Calculated properties

gaseous SnMe3(OPh), name: trimethyl(phenoxo)tin by B2GP-PLYP-D3(BJ)//ωB97X-D3(BJ) (remark: not checked against measurements) -> vertical ionisation energy (VIE) 7.80 eV, AIE 7.41 eV, AEA 0.10 eV, vertical photodetachment energy of the anion 1.93 eV
gaseous BH3(CO), name: carbonyltrihydridoboron by CCSD(T)//ωB97X-D3(BJ) (remark: not checked against measurements) -> vertical ionisation energy (VIE) 12.25 eV, first adiabatic ionization energy (cation relaxes to a rearranged structure) 10.55 eV, AEA 0.12 eV, vertical photodetachment energy of the anion 1.20 eV
gaseous GeCl, name: chlorogermylidyne radical by PBE0-D3(BJ)//ωB97X-D3(BJ) (remark: not checked against measurements) -> vertical ionisation energy (VIE) 7.53 eV, AIE 7.42 eV, vertical electron affinity (VEA) 1.17 eV, AEA 1.33 eV, vertical photodetachment energy of the anion 1.47 eV
gaseous GaCl(NH2), name: amidochlorogallium by CCSD(T)//ωB97X-D3(BJ) (remark: not checked against measurements) -> vertical ionisation energy (VIE) 8.72 eV, AIE 7.46 eV, vertical electron affinity (VEA) 1.76 eV, AEA 2.32 eV, vertical photodetachment energy of the anion 2.93 eV
gaseous RuO2H, name: hydridodioxoruthenium by PBE0-D3(BJ)//ωB97X-D3(BJ) (remark: not checked against measurements) -> vertical ionisation energy (VIE) 10.64 eV, first adiabatic ionization energy (cation relaxes to a rearranged structure) 8.78 eV, vertical electron affinity (VEA) 2.51 eV, AEA 2.79 eV, vertical photodetachment energy of the anion 2.82 eV
gaseous ZrCpBr, name: bromo(cyclopentadienyl)zirconium by B2GP-PLYP-D3(BJ)//ωB97X-D3(BJ) (remark: not checked against measurements) -> vertical ionisation energy (VIE) 6.34 eV, AIE 6.33 eV, vertical electron affinity (VEA) 0.68 eV
gaseous InBr3(C2H4), name: tribromo(ethylene)indium by B2GP-PLYP-D3(BJ)//ωB97X-D3(BJ) (remark: not checked against measurements) -> vertical ionisation energy (VIE) 10.37 eV, AIE 9.52 eV, vertical electron affinity (VEA) 0.73 eV, AEA 1.99 eV, vertical photodetachment energy of the anion 3.18 eV
gaseous RuBr2(CO)4, name: dibromotetracarbonylruthenium by PBE0-D3(BJ)//ωB97X-D3(BJ) (remark: not checked against measurements) -> vertical ionisation energy (VIE) 9.02 eV, AIE 8.58 eV, vertical electron affinity (VEA) 1.03 eV, adiabatic electron affinity (anion is a weakly bound complex of fragments) 1.72 eV, vertical detachment energy of the anion (weakly bound fragments) 3.22 eV
gaseous OsBr, name: osmium monobromide by CCSD(T)//ωB97X-D3(BJ) (remark: not checked against measurements; includes a large, rough spin-orbit shift) -> vertical ionisation energy (VIE) 8.41 eV, AIE 8.42 eV, vertical electron affinity (VEA) 1.74 eV, AEA 1.97 eV
gaseous RuBr3, name: ruthenium tribromide by B2GP-PLYP-D3(BJ)//ωB97X-D3(BJ) (remark: not checked against measurements) -> vertical ionisation energy (VIE) 8.94 eV, vertical electron affinity (VEA) 3.01 eV, AEA 3.66 eV, vertical photodetachment energy of the anion 4.07 eV
gaseous Mg(EtCp)2, name: bis(ethylcyclopentadienyl)magnesium by ωB97M-V//ωB97X-D3(BJ) (remark: not checked against measurements) -> vertical ionisation energy (VIE) 7.82 eV, AIE 7.56 eV
gaseous AlHPh, name: hydrido(phenyl)aluminium by r2SCAN-D4//ωB97X-D3(BJ) (remark: not checked against measurements) -> vertical ionisation energy (VIE) 7.37 eV, AIE 6.58 eV, vertical electron affinity (VEA) 0.78 eV, AEA 1.04 eV, vertical photodetachment energy of the anion 1.34 eV
gaseous SnBr2, name: tin dibromide by CCSD(T)//ωB97X-D3(BJ) (remark: not checked against measurements) -> vertical ionisation energy (VIE) 9.71 eV, AIE 9.53 eV, vertical electron affinity (VEA) 1.49 eV, AEA 1.73 eV, vertical photodetachment energy of the anion 1.83 eV
gaseous Si(SiCl3), name: (trichlorosilyl)silicon by CCSD(T)//ωB97X-D3(BJ) (remark: not checked against measurements) -> vertical ionisation energy (VIE) 7.78 eV, first adiabatic ionization energy (cation relaxes to a rearranged structure) 7.41 eV, vertical electron affinity (VEA) 1.34 eV, AEA 2.50 eV, vertical photodetachment energy of the anion 2.84 eV
gaseous AlMe(OH2), name: aqua(methyl)aluminium by B2GP-PLYP-D3(BJ)//ωB97X-D3(BJ) (remark: not checked against measurements) -> vertical ionisation energy (VIE) 6.76 eV, AIE 6.44 eV
gaseous RuFCl3, name: trichlorofluororuthenium by CCSD(T)//ωB97X-D3(BJ) (remark: not checked against measurements; a ground state's spin is unsure) -> vertical ionisation energy (VIE) 9.89 eV, AIE 9.87 eV, vertical electron affinity (VEA) 2.88 eV, AEA 4.46 eV
gaseous MoH2Cl3, name: trichlorodihydridomolybdenum by PBE0-D3(BJ)//ωB97X-D3(BJ) (remark: not checked against measurements) -> vertical ionisation energy (VIE) 9.01 eV, first adiabatic ionization energy (cation relaxes to a rearranged structure) 8.36 eV, vertical electron affinity (VEA) 1.87 eV, AEA 2.56 eV, vertical photodetachment energy of the anion 3.30 eV
gaseous GaMe(NCO), name: (isocyanato)(methyl)gallium by ωB97M-V//ωB97X-D3(BJ) (remark: not checked against measurements) -> vertical ionisation energy (VIE) 8.01 eV, AIE 6.89 eV, vertical electron affinity (VEA) 1.43 eV, AEA 1.97 eV, vertical photodetachment energy of the anion 2.35 eV
gaseous SiCl3(dmp), name: trichloro(3-dimethylaminopropyl)silane by B2GP-PLYP-D3(BJ)//ωB97X-D3(BJ) (remark: not checked against measurements) -> vertical ionisation energy (VIE) 8.60 eV, AIE 7.71 eV, AEA 0.27 eV, vertical photodetachment energy of the anion 2.21 eV
gaseous CuCl(NH2), name: amidochlorocopper by ωB97M-V//ωB97X-D3(BJ) (remark: not checked against measurements; spin-contaminated; lacks the spin-orbit correction) -> vertical ionisation energy (VIE) 9.85 eV
gaseous OsO, name: osmium monoxide by CCSD(T)//ωB97X-D3(BJ) (remark: a ground state's spin is unsure; lacks the spin-orbit correction) -> vertical ionisation energy (VIE) 9.09 eV
gaseous Sr(O2CH)2, name: bis(formato)strontium by r2SCAN-D4//ωB97X-D3(BJ) (remark: not checked against measurements) -> vertical ionisation energy (VIE) 9.37 eV, first adiabatic ionization energy (cation relaxes to a rearranged structure) 9.37 eV, AEA 0.48 eV, vertical photodetachment energy of the anion 0.74 eV
gaseous MoMeF5, name: pentafluoro(methyl)molybdenum by PBE0-D3(BJ)//ωB97X-D3(BJ) (remark: not checked against measurements) -> vertical ionisation energy (VIE) 11.75 eV, first adiabatic ionization energy (cation relaxes to a rearranged structure) 8.49 eV, vertical electron affinity (VEA) 2.91 eV, AEA 3.47 eV, vertical photodetachment energy of the anion 4.06 eV
gaseous InH2(NH3), name: amminedihydridoindium by r2SCAN-D4//ωB97X-D3(BJ) (remark: not checked against measurements) -> vertical ionisation energy (VIE) 6.64 eV, AIE 5.70 eV, vertical electron affinity (VEA) 0.24 eV, adiabatic electron affinity (anion is a weakly bound complex of fragments) 0.95 eV, vertical detachment energy of the anion (weakly bound fragments) 1.79 eV
gaseous CF2CFCF2, name: pentafluoroallyl radical by ωB97M-V//ωB97X-D3(BJ) (remark: not checked against measurements) -> vertical ionisation energy (VIE) 8.04 eV, vertical electron affinity (VEA) 0.15 eV, vertical photodetachment energy of the anion 2.42 eV
gaseous SnCl2(NMe2)2, name: dichlorobis(dimethylamido)tin by B2GP-PLYP-D3(BJ)//ωB97X-D3(BJ) (remark: not checked against measurements) -> vertical ionisation energy (VIE) 8.59 eV, AIE 7.82 eV, AEA 1.53 eV, vertical photodetachment energy of the anion 2.74 eV
gaseous Ga(NEt2), name: (diethylamido)gallium by B2GP-PLYP-D3(BJ)//ωB97X-D3(BJ) -> vertical ionisation energy (VIE) 7.79 eV
gaseous GeCl2(NH3), name: amminedichlorogermanium by ωB97M-V//ωB97X-D3(BJ) (remark: not checked against measurements) -> vertical ionisation energy (VIE) 9.27 eV, AIE 8.68 eV, adiabatic electron affinity (anion is a weakly bound complex of fragments) 0.84 eV, vertical detachment energy of the anion (weakly bound fragments) 1.89 eV
gaseous CI2, name: diiodomethylene by PBE0-D3(BJ)//ωB97X-D3(BJ) -> vertical ionisation energy (VIE) 8.61 eV, AIE 8.01 eV
gaseous CF3CH2CH3, name: 1,1,1-trifluoropropane by ωB97M-V//ωB97X-D3(BJ) -> vertical ionisation energy (VIE) 12.85 eV, AIE 11.51 eV
gaseous Te(vinyl)2, name: divinyltellurium by ωB97M-V//ωB97X-D3(BJ) (remark: not checked against measurements) -> vertical ionisation energy (VIE) 7.76 eV, AIE 7.61 eV
gaseous SiH2(OtBu), name: (tert-butoxo)dihydridosilicon by r2SCAN-D4//ωB97X-D3(BJ) (remark: not checked against measurements) -> vertical ionisation energy (VIE) 7.77 eV, AIE 6.78 eV, vertical electron affinity (VEA) 0.35 eV, AEA 1.08 eV, vertical photodetachment energy of the anion 1.75 eV